We ran HSE on Al on Si's site next to N on O's site in α-quartz SiO2 (space group P3221) (charge 0, spin 1, about C1 symmetry, nucleus: O with 1 Si at 1.58 Å and 1 Al at 1.70 Å, 2.78 Å from the atom with the most spin) and found that its Np↑ − Np↓ in the atom's PAW sphere is 0.018 electrons.
We ran HSE on a vacancy–tin defect pair (v_{Ga}–Sn_{Ga}) in IGZO (space group P2/m) (Ga and Zn ordered in rows, charge -1, spin 1/2, about C1 symmetry, nucleus: O with 1 Ga at 1.88 Å and 1 Zn at 1.99 Å, with the most spin) (remark: this charge is never the stable one) and found that its Np↑ − Np↓ in the atom's PAW sphere is 0.662 electrons.
When a fluorine–carbon defect pair (F_{O}–C_{O}) in monoclinic hafnium oxide (charge +2, spin 1/2, on the O site with 3 Hf at a mean 2.08 Å and the O site with 3 Hf at a mean 2.08 Å, about C1 symmetry, nucleus: O with 4 Hf at 2.12 to 2.25 Å, 3.19 Å from the atom with the most spin) is calculated with HSE, the Np↑ − Np↓ in the atom's PAW sphere is 0.009 electrons.
When zinc on the silicon site in sinoite (disilicon dinitride oxide) (charge 0, spin 1, about C1 symmetry, nucleus: N with 2 Si at 1.66 to 1.67 Å and 1 Zn at 1.92 Å, 3.03 Å from the atom with the most spin) is calculated with HSE, the Np↑ − Np↓ in the atom's PAW sphere is 0.044 electrons.
When As on Al's site in α-Al2O3 (space group R-3c) (charge -3, spin 1/2, about C1 symmetry, nucleus: O with 3 Al at 1.81 to 1.85 Å and 1 As at 1.99 Å, 1.99 Å from the atom with the most spin) is calculated with HSE (remark: this charge is never the stable one), the Np↑ − Np↓ in the atom's PAW sphere is 0.042 electrons.
We ran HSE on a vacancy of Zr in ZrSiO4 (space group I41/amd) (charge +1, spin 1/2, about C1 symmetry, nucleus: O with 1 Si at 1.70 Å and 1 Zr at 2.38 Å, with the most spin) (remark: the state is in doubt) and found that its Np↑ − Np↓ in the atom's PAW sphere is 0.701 electrons.
When interstitial zirconium in monoclinic zirconia (charge +1, spin 1/2, about C1 symmetry, nucleus: O with 4 Zr at 2.13 to 2.26 Å, 4.7 Å from the atom with the most spin) is calculated with HSE, the Np↑ − Np↓ in the atom's PAW sphere is 0.007 electrons.
When Al on Si's site next to interstitial O in β-Si3N4 (space group P63/m) (charge 0, spin 1/2, about C1 symmetry, nucleus: O with 1 N at 1.44 Å and 1 Al at 1.99 Å, part of the defect and with the most spin) is calculated with HSE, the Np↑ − Np↓ in the atom's PAW sphere is 0.414 electrons.
We ran HSE on carbon on the aluminum site in aluminum nitride (charge 0, spin 1/2, about Cs symmetry, nucleus: N with 1 C at 1.48 Å and 3 Al at 1.94 to 2.03 Å, 1.48 Å from the atom with the most spin) and found that its Np↑ − Np↓ in the atom's PAW sphere is -0.001 electrons.
We ran HSE on iron on the titanium site in anatase titanium dioxide (space group I41/amd) (charge +2, spin 2, about Cs symmetry, nucleus: O with 1 Fe at 1.78 Å and 2 Ti at 2.03 to 2.06 Å, 1.78 Å from the atom with the most spin) (remark: a lower, rearranged state exists) and found that its Np↑ − Np↓ in the atom's PAW sphere is 0.015 electrons.
When a nitrogen interstitial defect in ordered Hf0.5Zr0.5O2 (space group Pc) (polar orthorhombic phase, Hf and Zr in alternate (001) planes, charge +2, spin 1/2, about C1 symmetry, nucleus: O with 2 Zr at 2.06 to 2.18 Å and 1 Hf at 2.09 Å, 2.49 Å from the atom with the most spin) is calculated with HSE, the Np↑ − Np↓ in the atom's PAW sphere is 0.015 electrons.
We ran HSE on Sn on Zn's site next to a vacancy of Zn in wurtzite ZnO (space group P63mc) (charge +1, spin 1/2, about C1 symmetry, nucleus: O with 3 Zn at 2.00 to 2.01 Å, with the most spin) and found that its Np↑ − Np↓ in the atom's PAW sphere is 0.686 electrons.
We ran HSE on a cobalt interstitial defect in gallium nitride (charge +1, spin 1, about C3v symmetry, nucleus: N with 4 Ga at 1.96 to 2.00 Å, 2.41 Å from the atom with the most spin, mean of 3 alike) and found that its Np↑ − Np↓ in the atom's PAW sphere is 0.021 electrons.
We ran HSE on magnesium on the tin site in rutile tin dioxide (space group P42/mnm) (charge -1, spin 1/2, about Cs symmetry, nucleus: O with 2 Sn at 2.14 to 2.17 Å and 1 Mg at 2.20 Å, with the most spin) and found that its Np↑ − Np↓ in the atom's PAW sphere is 0.714 electrons.